| Compound | Space group | System | Method | Remark | Result | measured |
|---|---|---|---|---|---|---|
| In4Te2SeS | Fmm2 | - | PET-OMAD-S (machine-learned potential) | - | average volume per atom 28.3 Å^3/atom | - |
| half-Heusler TaFeSb | - | +3% uniaxial strain along [110] | DFT (LDA) | doubtful | directionally averaged hole effective mass (harmonic mean) 0.935 m_e | - |
| Ta$_3$MoO$_6$ | #146 | - | LDA (VWN) | - | N(E) within ~0.2 eV of E$_F$ 0.564 states/eV per atom | - |
| cubic perovskite SrTiO$_3$ | - | - | DFT-r2SCAN | - | G$_{VRH}$ 122.8 GPa; Hill Young's modulus E$_H$ 300.9 GPa; elastic stiffness coefficient c$_{11}$ 348.3 GPa; elastic stiffness coefficient c$_{12}$ 99.89 GPa; elastic stiffness coefficient c$_{44}$ 121.8 GPa | shear modulus = 116.78 GPa (perovskite, 298 K, Hill average of single-crystal elastic constants, ultrasonic pulse), Young's modulus = 267 GPa, C11 = 316 GPa (cubic, single crystal, 298 K, adiabatic), C12 = 102 GPa (single crystal), C44 = 123.6 GPa (cubic, single crystal) |